DFT results

KAlF4 (space group I-4m2); PBEsol; calculated smallest direct gap 6.501 eV
BaF$_{4}$Sr (11$\bar{2}$0) (space group R$\bar{3}$m, rhombohedral), 8.6 Å thick; HSE06@PBE; calculated smallest direct gap 7.461 eV
HfO$_{4}$Sn (100) (space group Cmmm, orthorhombic), 6.8 Å thick; HSE06@PBE; calculated smallest direct gap 3.497 eV
As$_{2}$Ga$_{5}$P$_{3}$ (space group I$\bar{4}$m2, tetragonal); r2SCAN; calculated smallest direct gap 1.421 eV [experiment: GaP0.6As0.4 (alloy, F-43m): smallest direct gap = 2.16 eV (polycrystal, 1e+17 carriers per cm³, 300 K, electroreflectance)]